vysotskite (PdS) (P42/m), Ca substituting for Pd (site 3 of 3), 1 in 16
functional: PBEsol
ΔE_sub: -2.3 eV

tetragonal niobium arsenide (I41md), Cd-for-Nb substitution, substituted fraction x = 1/18
functional: r²SCAN+SOC
remark: doubtful
ΔE_sub: 3.4 eV

CdAs2 (I4122), Re substituting for Cd, 1 in 8
functional: MACE-MPA-0 (machine-learned potential)
ΔE_sub: 2.8 eV

Bi2Al4O9 (Pbam), Zr substituting for Bi, 1 in 4
functional: SOGGA
remark: doubtful: it includes the strain energy of another functional's geometry
ΔE_sub: -2.8 eV

MgCu2SiS4 (Pmn21), In substituting for Si, 1 in 4
functional: optPBE-vdW
ΔE_sub: 0.9 eV

monoclinic Ag3SbS2Se2 (C2), Te-for-S substitution, substituted fraction x = 1/8
functional: PET-MAD-S 1.6+D3(BJ) (machine-learned potential)
ΔE_sub: 0.5 eV

orthorhombic MgAu7Al2 (Fmmm), Zn-for-Au substitution (11-fold site), substituted fraction x = 1/21
functional: PBEsol
ΔE_sub: 0.4 eV

Hf2TaS4Se2 (P-3m1), As substituting for S (site 2 of 2), 1 in 16
functional: PET-OMat-S (machine-learned potential)
remark: doubtful: it includes the strain energy of another functional's geometry
ΔE_sub: 2.6 eV

orthorhombic LaCN2F (Cmcm), Ti-for-La substitution, substituted fraction x = 1/6
functional: PBEsol
ΔE_sub: 4.3 eV

hexagonal Mg4IrPtAl2 (P-6m2), Ag-for-Pt substitution, substituted fraction x = 1/4
functional: LDA
remark: doubtful: it includes the strain energy of another functional's geometry
ΔE_sub: 2.1 eV

La2Cu2O5 (Pbam), Be substituting for Cu, 1 in 8
functional: HSE06
remark: doubtful: it includes the strain energy of another functional's geometry
ΔE_sub: -3.7 eV

W3Ru (Pm-3n), Nb substituting for W, 1 in 24
functional: PET-OMAD-S (machine-learned potential)
ΔE_sub: -0.4 eV

monoclinic ordered Zr0.5Ti0.5Se2 (P2/m), W-for-Ti substitution, substituted fraction x = 1/4
functional: vdW-DF-cx
remark: doubtful: it includes the strain energy of another functional's geometry
ΔE_sub: 3.3 eV

trigonal ordered Mg0.5Zn0.5S0.625Te0.375 (P3m1), Br-for-Te substitution (site 3 of 3), substituted fraction x = 1/9
functional: r2SCAN
ΔE_sub: 0.2 eV

hR24-tungsten triboride, Al-for-B substitution, substituted fraction x = 1/24
functional: rMS-RPBEl
remark: doubtful: it includes the strain energy of another functional's geometry
ΔE_sub: 3.8 eV

Cu3Au-type TaIr3, Sc-for-Ta substitution, substituted fraction x = 1/8
functional: vdW-DF
remark: doubtful: it includes the strain energy of another functional's geometry
ΔE_sub: -0.4 eV

monoclinic CaP2N4 (Cc), Mo-for-P substitution (site 2 of 2), substituted fraction x = 1/8
functional: PBEsol
ΔE_sub: 2.6 eV

CaC2-type yttrium dicarbide, B-for-C substitution, substituted fraction x = 1/16
functional: HSE06
ΔE_sub: 0.4 eV

LaPdGa5 (P4/mmm), Sr substituting for La, 1 in 4
functional: PBEsol
ΔE_sub: 1.1 eV

monoclinic potassium dithiomolybdate (C2/c), Sb-for-S substitution, substituted fraction x = 1/8
functional: r2SCAN
ΔE_sub: 3.2 eV

marcasite-type nickel diselenide, Pt-for-Ni substitution, substituted fraction x = 1/8
functional: r2SCAN
ΔE_sub: 0.2 eV

tetragonal BaPdGeSi2 (I4mm), As-for-Ge substitution, substituted fraction x = 1/5
functional: r2SCAN
ΔE_sub: -0.4 eV

WGe2 (I4/mmm), Ru substituting for W, 1 in 9
functional: MACE-MPA-0 (machine-learned potential)
ΔE_sub: -0.2 eV

monoclinic In4Al3P3As4 (Cm), Si-for-Al substitution (site 2 of 3), substituted fraction x = 1/9
functional: SevenNet-0 (machine-learned potential)
ΔE_sub: 1.2 eV

Li2In2STe3 (C2), Sb substituting for Te (site 1 of 2), 1 in 12
functional: WC
remark: doubtful: it includes the strain energy of another functional's geometry
ΔE_sub: 1.5 eV

rhombohedral Ca2PtSi (R3m), Al-for-Pt substitution, substituted fraction x = 1/7
functional: BEEF-vdW
remark: doubtful: it includes the strain energy of another functional's geometry
ΔE_sub: 1.6 eV

cubic RhPd7 (Fm-3m), Cu-for-Rh substitution, substituted fraction x = 1/4
functional: MACE-MPA-0 (machine-learned potential)
ΔE_sub: -0.4 eV

tetragonal Ti2Nb5Mo (I4/mmm), Ta-for-Nb substitution (14-fold site), substituted fraction x = 1/20
functional: rev-vdW-DF2
remark: doubtful: it includes the strain energy of another functional's geometry
ΔE_sub: 0.0 eV

monoclinic Ti3Ta2C4 (C2/m), Pb-for-Ta substitution, substituted fraction x = 1/6
functional: r²SCAN+SOC
ΔE_sub: 5.4 eV

L12 Pt3Ag (Pm-3m), As-for-Ag substitution, substituted fraction x = 1/8
functional: r2SCAN
ΔE_sub: 0.0 eV

hexagonal TiRh3 (P63/mmc), Ru-for-Rh substitution, substituted fraction x = 1/18
functional: r2SCAN
ΔE_sub: 0.6 eV

orthorhombic Ba2SrO3 (Fddd), Cl-for-O substitution (site 1 of 2), substituted fraction x = 1/12
functional: MACE-MPA-0 (machine-learned potential)
ΔE_sub: 1.2 eV